First-principles data

Formula, Space group, System, Theory, Remark, Result, experimental value
Ca3BAsO3, P63/mmc, -, r2SCAN+D4, doubtful, electron effective mass m* 0.29 m0, -
wurtzite ZnTe, P63mc, under biaxial strain of +1.2% in the (0001) plane, PET-OMat-S (machine-learned potential), -, energy relative to the unstrained structure 2.418 meV atom⁻¹; mean in-plane stress (negative in compression) 1.079 GPa, -
ScYN2, P3m1, -, r2SCAN+SOC, -, ΔEf -2.03 eV/atom, -
ScI3, R-3, under biaxial strain of -1.5% in the (0001) plane, r2SCAN+D3(BJ), -, lattice constant a 7.082 Å; lattice parameter c 20.63 Å; ρ 4.733 g cm⁻³; average nearest-neighbor distance 2.873 Å; shortest I nearest-neighbour distance 2.873 Å; maximum first-shell bond length around iodine 2.873 Å, "unstrained ScI3 (BiI3 type, R-3): a = 7.135, c = 20.36 Å; unstrained ScI3 (R-3): density 4.7 g/cm³"
CaF2, Fm-3m, relaxed from the fluorite structure, LDA, -, ΔEf -4.20 eV/atom, formation enthalpy -1228 kJ/mol (298 K)
LiZr2Mg2, I4/mmm, -, OFR2, -, ΔEf 0.17 eV/atom, -
SrRuTeO6, P312, at 20 GPa, r2SCAN+SOC, -, magnetic moment 0.22 μ_B/atom, -
Ti3Mo3Si4, Amm2, -, r²SCAN, -, density of states within about 0.2 eV of the Fermi energy 0.672 states/eV per atom, -
AgLiTi4, P4/mmm, -, r²SCAN, -, volume per atom 18.0 Å^3/atom, -
Al2STe2, I41md, -, PBEsol, -, theoretical bandgap energy 1.54 eV, -
GaInB3N5, Cm, -, PBEsol, -, volume per atom 8.3 Å^3/atom, -
Sn7InNi4, P-43m, -, MACE-MPA-0 (machine-learned potential), -, volume per atom 20.7 Å^3/atom, -